Calculated properties

1. CH2CHCH(CH2)O* → CH2CH(O)CHCH* + H* on Mo(110): r2SCAN+rVV10//rev-vdW-DF2 (remark: the same calculation in rev-vdW-DF2 missed its lab check) barrier height from the adsorbed reactant to the transition state 0.43 eV
2. cyclopentadienyl detachment step on Al–Ir-terminated IrAl(110) (Al(CH3CH(CH2)CH3)2(Cp)* → Al(CH3CH(CH2)CH3)2* + (Cp)*): r2SCAN+rVV10//rev-vdW-DF2 (remark: the same calculation in rev-vdW-DF2 missed its lab check) barrier height from the adsorbed reactant to the transition state 0.55 eV, ETS relative to the gas-phase reactant -3.35 eV
3. the reaction cyclo[C(C(CH3)2)CHCHC(CH2)CHCH]* + O* → cyclo[C(C(CH2)(CH3))CHCHC(CH2)CHCH]* + OH* on Ru(0001): harmonic transition-state theory on optB88-vdW//rev-vdW-DF2 (remark: the same calculation in rev-vdW-DF2 missed its lab check on barriers; the barrier may be too low, as DFT didn't follow the whole path) log10 of the forward rate constant in site⁻¹ s⁻¹ at 200 °C and unit coverages -0.1, log10 of the forward rate constant in site⁻¹ s⁻¹ at 300 °C and unit coverages 2.2, log10 of the forward rate constant in site⁻¹ s⁻¹ at 400 °C and unit coverages 3.8, lg(k_rev/s⁻¹) at 300 °C, site-normalised, unit coverages 4.6
4. W(CO)6 on chlorine-terminated monoclinic HfO2(-111) with terminal and bridging Cl densities of 2.3 and 6.9 per nm², adsorbed as the whole molecule, 0.76 per square nanometre: r2SCAN+rVV10 shortest non-bonded adsorbate O to surface Cl distance 3.20 Å
5. amorphous indium gallium zinc oxide with an atomic ratio of In:Ga:Zn = 1:1:2, O atom (of a hydroxyl; neighbours Zn at 2.03 Å (which has 4 O), Zn at 2.11 Å (5 O), In at 2.18 Å (6 O); H at 0.983 Å; 0.98 Å from the defect) at interstitial H (charge +1; as a hydroxyl; nearest metals In at 2.5 Å, Zn at 2.5 Å, Zn at 2.5 Å, Ga at 2.9 Å and In at 3.2 Å): DFT (r2SCAN) (remark: such values missed their lab check; a learned potential made the glass) ¹⁷O quadrupolar coupling constant C_Q -5.42 MHz, quadrupolar asymmetry parameter ηQ 0.35
6. InGaZnO4 in the amorphous phase, O atom (bonded to 1 In, 1 Ga and 1 Zn; 2.74 Å from the defect) at interstitial H (charge -1; as a hydroxyl; nearest metals Ga at 2.4 Å, In at 2.6 Å, Ga at 2.7 Å, Zn at 2.8 Å and In at 3.3 Å): LAK on r2SCAN geometries (remark: such values missed their lab check; a learned potential made the glass; it may ionize in a larger cell; metals trap two of the electrons, and in HSE06 such forms are almost never as stable as charge +1) ¹⁷O quadrupolar coupling constant C_Q 5.61 MHz
7. amorphous In-Zn-O with In:Zn = 1:1, O atom (bonded to 3 In and 1 Zn at 2.15 to 2.22 Å), quenched, defect-free, sample ID 4: HSE06 on r2SCAN geometries (remark: such values missed their lab check; a learned potential made the glass) ¹⁷O quadrupolar coupling constant C_Q 1.69 MHz
8. OH-terminated amorphous SiO2 (4.1 OH nm⁻²), reaction [C4H10O3P]* + Mo(CO)6 → [C4H10O3P]Mo(CO)5* + CO at a full inhibitor layer of butylphosphonic acid (bound by BuPO3H2 + OH* → PC4H10O3* + H2O; 3.4 per nm²), 1.45 nm² slab cell, gas phase at 10 Pa: transition-state theory on r2SCAN+rVV10 (remark: not checked against measurements; an unconfirmed saddle; one patch of a glass that a learned potential made; the slab has a lower form; with estimated vibrations) Arrhenius Ea of the reaction from the adsorbed state at 250 °C 1.34 eV, log₁₀ of the Arrhenius prefactor for the surface reaction starting from the adsorbed state, in s⁻¹, at 250 °C 13.0, log10 of the forward rate constant from the adsorbed state (s⁻¹) at 250 °C 0.1, log10(k_−1/s⁻¹) for the reverse step at 250 °C 10.8, log10 of the reactive uptake coefficient at 250 °C -10.6